r²SCAN+rVV10 predicts that a neutral Y atom on Ga's site in H-passivated GaN(0001) (three-quarters of the surface atoms H-terminated, A = 1.05 nm² per cell) (remark: includes a rearrangement of the surface) has a Bader charge of the Y atom (in the top atomic layer (a covered site)) of 2.05 e, a Bader charge of the Y atom (in the top atomic layer (a threefold site)) of 2.06 e, a Bader charge of the Y atom (in the third atomic layer) of 2.01 e and a Bader charge of the Y atom (in the fifth atomic layer) of 2.00 e.

r²SCAN+rVV10 predicts that a top Y atom (originally bonded to 8 F) carrying 1 CO on YF3(010) slab (A = 1.66 nm² per surface cell) has a Bader charge of the Y atom of 2.41 e, a total Bader charge of the ligands of 0.03 e, an outward displacement of the Y atom of 0.05 Å, a length of the Y atom's shortest bond to the surface of 2.25 Å and a number of the Y atom's remaining bonds to the surface of 8.